Calculated properties

With RPBE, we obtain for W(110)-supported Al5 cluster (unreacted with the surface) (remark: the same calculation in r2SCAN+rVV10 missed its lab check) an energy of the heaped or upright form less the flat-lying form of 0.77 eV.

With PBEsol, we obtain for a 5-atom Ti cluster on bare TiN(111), ending in Ti (unreacted with the surface) (remark: the same calculation in r2SCAN+rVV10 missed its lab check; includes a change of the slab's own moment; the slab's magnetism may be an artefact) an energy of the heaped or upright form less the flat-lying form of 1.35 eV.